Ge<sub>2</sub>In<sub>6</sub>O<sub>9</sub>Pt in Fm-3m, #225 was studied in r2SCAN+rVV10, where its energy of formation equals -1.7 eV/atom.
Cu<sub>2</sub>GeTe<sub>3</sub> in Imm2, #44 was studied in r2SCAN+rVV10, where its elongation of the equilibrium shape equals 1.05, its flatness of the equilibrium shape equals 1.052, its mean surface energy of the equilibrium shape equals 0.49 J/m², its formation energy of a 5 nm particle equals 0.005 eV per atom and its sphericity of the equilibrium shape equals 0.95.
Within the study of a defect (r2SCAN+rVV10, against HSE06's band edges), a vanadium-for-tungsten substitution in ordered W<sub>0.75</sub>Mo<sub>0.25</sub>Se<sub>2</sub> in P-6m2, #187 is found to have a defect's formation energy in mid-gap, under the growth that favours it of -0.09 eV.
CaN<sub>6</sub> in Fddd, #70 was studied in DFT-r2SCAN, where its shear modulus equals 26 GPa and its Young's modulus equals 67 GPa.
Within DFT-r2SCAN, Pt in dilute solid solution in Fe<sub>2</sub>Ir<sub>3</sub> in R-3m, #166 is found to have a heat of solution of Pt of -0.48 eV, a heat of solution of Pt at saturation of -0.17 eV and a change of volume by one atom of Pt of 3.2 Å³.
The (111) facet of Ba<sub>17</sub>Cr<sub>12</sub>PbS<sub>36</sub> in C2, #5 was studied in DFT-r2SCAN (remark: may be polar), where its surface energy equals 0.7 J/m2.
Within DFT-PBEsol, Y3Ag3Ga8 in Immm is found to have a net moment of 0.0 μB/atom.
LiAgTiF6 in P-31c was studied in DFT-r2SCAN, where its net moment equals 0.0 μB/atom.